DFT results

| Formula | Space group | Case | Functional | Seebeck coefficient at 300 K (doping 1e+18 per cm³) [μV/K] | Seebeck coefficient at 300 K (doping 1e+19 per cm³) [μV/K] | Seebeck coefficient at 300 K (doping 1e+20 per cm³) [μV/K] |
|---|---|---|---|---|---|---|
| SiP | R-3m | holes | HSE06 + spin-orbit coupling | 442 | 247 | 84 |